First-principles data

When the gas-phase dissociative electron attachment e⁻ + BH3(SMe2) → BH2(SMe2)⁻ (as loosely held pieces) + H is calculated with ωB97M-V//ωB97X-D3(BJ) (remark: not checked against measurements), the thermodynamic threshold (T = 0 K) is 2.52 eV. We ran r²SCAN-D4//ωB97X-D3(BJ) on the gas-phase dissociative electron attachment e⁻ + SnMe(SiH3) → SnMe + SiH3⁻ (remark: not checked against measurements) and found that its thermodynamic threshold (T = 0 K) is 0.78 eV. When Lu–Br bond cleavage on electron attachment to gas-phase LuBr giving Br⁻ and neutral Lu is calculated with ωB97M-V//ωB97X-D3(BJ) (remark: not checked against measurements; includes a large, rough spin-orbit shift; an atom's spin-orbit lowering may be too small), the thermodynamic threshold (T = 0 K) is 1.62 eV. When the gas-phase dissociative ionization e⁻ + Mo(SiMe3)F5 → Mo(SiMe3)F4 + F⁺ + 2 e⁻ is calculated with r²SCAN-D4//ωB97X-D3(BJ) (remark: not checked against measurements; the neutral has a lower form), the thermodynamic threshold (T = 0 K) is 21.50 eV. We ran PBE0-D3(BJ)//ωB97X-D3(BJ) on the polar dissociation of an isolated YBr3 molecule to YBr2⁺ and Br⁻ by electron impact (remark: not checked against measurements) and found that its thermodynamic threshold (T = 0 K) is 7.87 eV. We ran B2GP-PLYP-D3(BJ)//ωB97X-D3(BJ) on the gas-phase ion-pair formation e⁻ + SiH(NEt2)2 → SiH(NEt2)⁻ + NEt2⁺ (rearranged) + e⁻ (remark: not checked against measurements) and found that its thermodynamic threshold (T = 0 K) is 7.25 eV. We ran PBE0-D3(BJ)//ωB97X-D3(BJ) on the gas-phase dissociative ionization e⁻ + OsO → Os + O⁺ + 2 e⁻ (remark: not checked against measurements; a ground state's spin is unsure; lacks the spin-orbit correction) and found that its thermodynamic threshold (T = 0 K) is 18.84 eV. We ran ωB97M-V//ωB97X-D3(BJ) on gas-phase negative ion formation via e⁻ + GaHCl → GaH⁻ + Cl (remark: not checked against measurements) and found that its thermodynamic threshold (T = 0 K) is 2.82 eV. We ran r²SCAN-D4//ωB97X-D3(BJ) on the gas-phase ion-pair formation e⁻ + Si(CF3)4 → Si(CF3)3⁺ (rearranged) + CF3⁻ + e⁻ (remark: not checked against measurements) and found that its thermodynamic threshold (T = 0 K) is 8.28 eV. We ran ωB97M-V//ωB97X-D3(BJ) on e + AlH3(AsH3) → H + AlH2(AsH3)+ + 2e (dissociative ionization, gas phase) (remark: not checked against measurements) and found that its thermodynamic threshold (T = 0 K) is 9.50 eV. When the gas-phase dipolar dissociation GeCl3(NiPr2) + e⁻ → GeCl3⁻ + NiPr2⁺ (rearranged) + e⁻ is calculated with PBE0-D3(BJ)//ωB97X-D3(BJ) (remark: not checked against measurements), the thermodynamic threshold (T = 0 K) is 4.30 eV. When the gas-phase ion-pair formation e⁻ + SiCpF3 → SiCpF2⁺ (rearranged) + F⁻ + e⁻ is calculated with ωB97M-V//ωB97X-D3(BJ) (remark: not checked against measurements), the thermodynamic threshold (T = 0 K) is 10.21 eV. When the gas-phase ion-pair formation e⁻ + SiMe3(NHtBu) → SiMe2(NHtBu)⁺ + CH3⁻ + e⁻ is calculated with B2GP-PLYP-D3(BJ)//ωB97X-D3(BJ) (remark: not checked against measurements), the thermodynamic threshold (T = 0 K) is 9.18 eV. We ran B2GP-PLYP-D3(BJ)//ωB97X-D3(BJ) on the gas-phase dissociative electron attachment e⁻ + GeOBr → GeO + Br⁻ (remark: not checked against measurements) and found that its thermodynamic threshold (T = 0 K) is -2.59 eV. We ran CCSD(T)//ωB97X-D3(BJ) on the gas-phase dissociative electron attachment e⁻ + InH2Me → InHMe + H⁻ (remark: not checked against measurements) and found that its thermodynamic threshold (T = 0 K) is 2.31 eV. We ran B2GP-PLYP-D3(BJ)//ωB97X-D3(BJ) on the EI fragmentation Co(SiH3)(CO)2 + e⁻ → [CO]⁺ + Co(SiH3)(CO) + 2e⁻ (gas phase) (remark: not checked against measurements; a ground state's spin is unsure) and found that its thermodynamic threshold (T = 0 K) is 14.97 eV.